Within DFT-HSE06, the magnesium–chlorine complex (MgAl–ClO) in corundum (Al2O3) is found to have a metastable double donor level (2+/1+) above E_v of 0.68 eV, a metastable double donor level (2+/1+) below E_c of 7.42 eV, a metastable donor level (1+/0) above E_v of 0.51 eV and a metastable donor level (1+/0) below E_c of 7.59 eV. an AgScSe2(10-12) slab (P-3m1) (outermost layer Se, subsurface AgSc) was studied in DFT-r2SCAN, where its average surface stress (f_xx + f_yy)/2 (positive in tension) equals -0.1 N/m. a NiSc7Cl12(10-10) slab (R-3) (outermost layer Cl, subsurface Cl, Cl, half a layer of Sc, ScCl, Cl, ScCl and NiSc, from the bulk band edges) was studied in DFT-HSE06, where its E_vac − E_VBM equals 4.1 eV. Within DFT-r2SCAN, a La10S19(101) slab (P4_2/n) (outermost layer S (out of LaS), subsurface half a layer of S, La (out of LaS) and LaS) is found to have an average surface stress (f_xx + f_yy)/2 (positive in tension) of 0.5 N/m. Within DFT-HSE06, a vacant zinc site (VZn) in Zn2WO4 (C2/c) is found to have an acceptor level (0/1−) above E_v of 1.10 eV, an acceptor level (0/1−) below E_c of 0.77 eV, a double acceptor level (1−/2−) above E_v of 1.19 eV and a double acceptor level (1−/2−) below E_c of 0.68 eV. A random substitutional alloy of Gd0.25Y0.75VO4 (I4_1/amd) was studied in DFT-HSE06, where its calculated band-gap energy equals 4.5 eV. Within r2SCAN+rVV10, ZnNi2Te3 (P2_1/m) is found to have a volume of 22 Å3/atom. a LuGa2(103) slab (Imma) (outermost layer Lu, subsurface 2 Ga) was studied in DFT-r2SCAN, where its electron work function equals 4.1 eV. a 1T-GeI2(10-10) slab (outermost layer I, subsurface Ge, from the bulk band edges) was studied in r2SCAN+rVV10, where its E_vac − E_VBM equals 5.9 eV. Within DFT-r2SCAN, La2Sn2O7 (Fd-3m) is found to have a calculated SOC-corrected minimum direct gap of 3.51 eV. In experiments on La2Sn2O7 (Fd-3m), the optical gap is 3.93 eV (cubic, hydrothermal powder, 13 nm crystallites, from absorption edge, UV-vis diffuse reflectance). Within r2SCAN+rVV10 with HSE06 band edges, bromine-site sulfur (SBr) in InBr3 (R-3) (in the growth that favours it most) is found to have an E_f(q = +3, E_F = E_VBM) of -0.59 eV, an E_f(q = +2, E_F = E_VBM) of 0.14 eV, an E_f(q = +1, E_F = E_VBM) of 0.41 eV, an E_f(q = 0, E_F = E_VBM) of 1.62 eV and an E_f(q = -1, E_F = E_VBM) of 3.48 eV. Within DFT-r2SCAN, a Li4PbO4(110) slab (Cmcm) (outermost layer Li, subsurface 2 Li) is found to have a perpendicular relaxation of the outermost lithium atoms away from the slab's central plane of -0.08 Å. The (10-10) surface of MgHgS2 (P3m1) (ending in MgS over HgS, from the bulk band edges) was studied in DFT-HSE06, where its EA equals 4.5 eV. Mercury-site lithium (LiHg) in Na2HgO2 (I4/mmm) was studied in r2SCAN with HSE06 band edges (remark: further charges may be stable), where its number of singly occupied orbitals in the 0 charge state equals 1 and its number of singly occupied orbitals in the -1 charge state equals 0.00. a Zn(NO3)2·2H2O(010) slab (P2_1/c) (outermost layer O, subsurface O, N, H, half a layer of O, H and Zn, from the bulk band edges) was studied in DFT-HSE06, where its EA equals 3.1 eV. Within r2SCAN with HSE06 band edges, germanium-site antimony (SbGe) in ordered Ge0.1875Si0.8125 (P1) (site 1a at 0.5 0.82 0.06, in the growth that favours it most) (remark: further charges may be stable) is found to have an E_f(q = +1, E_F = E_VBM) of 0.13 eV and an E_f(q = 0, E_F = E_VBM) of 1.21 eV.